Formula	Symmetry	System	Method	Mean distance to the nearest neighbour [Å]	Distance between the film's outermost nuclei [Å]	Shortest distance between two atoms [Å]
Mg5S4Se	R3m	(11-20) surface, 8.1 Å film	PBEsol	2.400	6.733	2.362